First-principles data

Ta2PtAl3 (R-3m, #166), neutral antisite platinum on the aluminum sublattice, periodic cell with 24 atoms
functional: r²SCAN
density of states within about 0.4 eV of the Fermi level: 0.513 states/eV per atom